## amorphous ZrO₂–Y₂O₃ (75 mol% ZrO₂, 25 mol% Y₂O₃)
r2SCAN+rVV10 results
remark: a learned potential made the glass; this method failed its lab check; its conductivities tend to be low
Allen-Feldman thermal conductivity at 300 K: 0.990 W/(m K)
thermal diffusivity at 300 K: 0.403 mm²/s